{"formula": "Pt2Co", "sg": "P63mc", "xc": "r2SCAN", "maximum atomic magnetic moment μ_max [μ_B]": 2.20, "magnetization [T]": 0.00, "spin polarization ratio at the Fermi energy (absolute value) [%]": 0.00, "magnetic energy difference ΔE = E_other − E_FM (lowest-energy other order) [meV per magnetic atom]": -28}
{"formula": "Na2GeMoO6", "sg": "P-31c", "xc": "r2SCAN", "atomic volume [Å³/atom]": 12}
{"formula": "gallium arsenate", "sg": "P-421m", "case": "(1 0 0) surface plane", "xc": "r2SCAN", "ionization potential (IP) [eV]": 8.4}
{"formula": "ZrSc2O", "sg": "Cmmm", "xc": "r2SCAN", "incompressibility [GPa]": 101}
{"formula": "Al2OsTh", "sg": "Cmcm", "case": "no spin", "xc": "r2SCAN", "volumetric mass density [g/cc]": 9.96, "cohesive energy of the solid [eV atom⁻¹]": 5.84, "density of states at the Fermi level [per eV per atom]": 0.542}
{"formula": "Sn5As6", "sg": "R-3m", "xc": "r2SCAN", "atomic volume [Å³/atom]": 24}
{"formula": "Zr5Sc5N4", "sg": "P-3m1", "case": "(10-16) surface plane", "xc": "PBEsol", "WF [eV]": 3.4}
{"formula": "Ti7F27", "sg": "P1", "case": "(0 1 -1) surface plane", "xc": "r2SCAN+U+rVV10", "remark": "may be polar", "E_surf [J/m2]": 0.2}
{"formula": "magnesium dodecaboride", "sg": "Fm-3m", "xc": "HSE06", "calculated band gap [eV]": 1.1}
{"formula": "Ba2GaSbO6", "sg": "Fm-3m", "xc": "the study of doping limits (r2SCAN, against HSE06's band edges)", "E_F − E_V at the p-type doping limit [eV]": 1.63, "n-type doping limit below the conduction band minimum [eV]": -1.19}
{"formula": "V3NiY4O16", "sg": "C222", "xc": "r2SCAN+U", "shear modulus [GPa]": 48, "elastic modulus (E) [GPa]": 128}
{"formula": "neodymium tantalate", "sg": "P21/c", "xc": "HSE06", "remark": "4f moments left out", "net magnetic moment μ [Bohr magnetons per atom]": 0.0}
{"formula": "YCo3GeB", "sg": "P6/mmm", "xc": "r2SCAN", "remark": "the magnetic order is undecided", "maximum atomic magnetic moment μ_max [μ_B]": 0.26, "magnetization [T]": 0.00, "spin polarization ratio at the Fermi energy (absolute value) [%]": 0.00, "magnetic energy difference ΔE = E_other − E_FM (lowest-energy other order) [meV per magnetic atom]": -3}
{"formula": "SnSi9", "sg": "I-4m2", "xc": "HSE06", "calculated E_g (direct) [eV]": 0.79, "calculated band-gap energy (incl. SOC) [eV]": 0.73}
{"formula": "quicklime", "case": "ion: O, by: vacancy, charge: 0, directions: 1", "xc": "r2SCAN (on a learned potential's structures, which DFT didn't relax again where its forces were small, with any size correction from that potential's own relaxations)", "activation energy for vacancy-mediated oxygen migration along the most favourable pathway in a charge-neutral cell [eV]": 3.71}
{"formula": "TiO2", "sg": "P21/m", "case": "(001) surface", "xc": "r2SCAN", "E_surf [J/m2]": 0.7, "lab value": "TiO2 (rutile, P42/mnm): mean surface energy 2.2 J/m² (anhydrous surface)"}
{"formula": "Ru4PrBaSi2As2", "sg": "P4/mmm", "xc": "r2SCAN", "ΔE_f [eV atom⁻¹]": -0.9}
{"formula": "thallium(III) arsenate", "sg": "Cmcm", "case": "(1 1 2) surface plane", "xc": "band alignment in G0W0 (on r2SCAN's bands)", "remark": "about 0.7 eV more on a face of like energy; a learned potential puts a cut that couldn't be used 0.05 J/m² lower", "ionization energy (G0W0) [eV]": 9.03, "G0W0 electron affinity of the most stable surface [eV]": 6.63}
{"formula": "Hf2ZrNbWC5", "sg": "P63mc", "xc": "r2SCAN", "ΔE_f [eV atom⁻¹]": -0.8}
{"formula": "MgRb2Cl4", "sg": "I4/mmm", "xc": "TDDFT on the F centre (PBE0, in an embedded cluster)", "TDDFT mean energy of the F-centre absorption band [eV]": 2.67, "TD-DFT energy of the lowest component of the F-centre absorption band [eV]": 2.48, "splitting of the F-center band components at the TD-DFT level [eV]": 0.29}
{"formula": "NaLi3TiTeSe3", "sg": "P21", "case": "(10-1) surface", "xc": "r2SCAN+rVV10", "E_surf [J/m2]": 0.3}
{"formula": "GaMgP12ON21", "sg": "P21/m", "xc": "r2SCAN+rVV10", "incompressibility [GPa]": 162}
{"formula": "La5NSe4", "sg": "C2/m", "case": "(1 3 1) surface plane", "xc": "r2SCAN", "E_surf [J/m2]": 0.7}
{"formula": "In2BeMg3Li2Te8", "sg": "P1", "xc": "r2SCAN+rVV10", "net magnetic moment μ [Bohr magnetons per atom]": 0.0}